DFT results

DFT (PBEsol) predicts that the barium bismuth oxide Ba2Bi2O5 in P21/c, no. 14 ([010] axis strained by +1.5%, remaining dimensions unchanged) has a me* of 0.59 m_e.
DFT (r2SCAN) predicts that Sn2SiSe3S in Cc, no. 9 (remark: doubtful) has a me* of 0.54 m_e.
AK13 predicts that C3H7PO2 in P-1 (at 4 GPa) has a me* of 4.20 m_e.
DFT (r2SCAN) gives Ti2N2O in P-3m1, no. 164 a me* of 0.68 m_e.
DFT (PBEsol) gives the magnesium mercury zinc sulfide MgHg4Zn2S7 in Imm2, no. 44 a me* of 0.06 m_e.
Experimentally, SiO2 (amorphous) has an electron mass of 0.5 m_e (film, tunnelling effective mass, thermally grown thin oxide, Fowler-Nordheim tunnelling). hybrid DFT (HSE06) gives SiO2 in P21/c, no. 14 a me* of 0.57 m_e.
DFT (PBEsol) gives Al3AsS3 in Cm, no. 8 a me* of 0.39 m_e.
DFT (LDA) gives SnC2N2Se2 in P-1, no. 2 a me* of 1.23 m_e.
r²SCAN+rVV10 gives C18H4I4N4S4 in P-1, no. 2 (at 6 gigapascals) (remark: doubtful) a me* of 0.70 m_e.
r²SCAN+D3(BJ) predicts that Si2HCl5 in P21/c (at 1 GPa) (remark: doubtful) has a me* of 2.17 m_e.
DFT (r2SCAN) predicts that MgZn5Se4Te2 in P31m, no. 157 has a me* of 0.15 m_e.
hybrid DFT (HSE06) gives the sodium beryllium arsenide NaBe4As3 in P4/mmm, no. 123 a me* of 0.40 m_e.
DFT (LDA) predicts that the cesium cadmium cobalt hydride CsCdCoH6 in P312, no. 149 has a me* of 0.96 m_e.
WC gives Na3TeF in Pm-3m (+1% biaxial strain in the (001) plane) a me* of 0.23 m_e.
r²SCAN+D3(BJ) gives C12H12N2Te2 in P-1, no. 2 ([001] axis strained by +3%, remaining dimensions unchanged) a me* of 1.18 m_e.
DFT (r2SCAN) gives LuBiH2O2S2 in Pm, no. 6 a me* of 0.58 m_e.
revTPSS gives the lead cadmium tin selenide Pb2Cd2SnSe5 in P-1, no. 2 a me* of 0.29 m_e.
DFT (LDA) predicts that SrCuTeF in P4/nmm has a me* of 0.33 m_e.
DFT (r2SCAN) gives AgC2N3 in Pnma, no. 62 (remark: doubtful) a me* of 0.71 m_e.
DFT (r2SCAN) gives the lutetium silver sulfide LuAgS2 in I41md, no. 109 (at 1.5 gigapascals) a me* of 0.28 m_e.
DFT (PBEsol) predicts that Al3BP3Sb in Amm2 has a me* of 0.33 m_e.
r²SCAN+D3(BJ) gives C6H10O6 in C2, no. 5 (at 6 gigapascals) (remark: doubtful) a me* of 5.32 m_e.
DFT (PBEsol) gives Rb2LiAuH6 in I4/mmm (-1% uniaxial strain along [100]) (remark: doubtful: two programs disagree under PBEsol) a me* of 0.76 m_e.
rVV10 gives Ge2H6O2Se in Cmcm, no. 63 (keeping the Ge2H6O2S lattice) a me* of 0.50 m_e.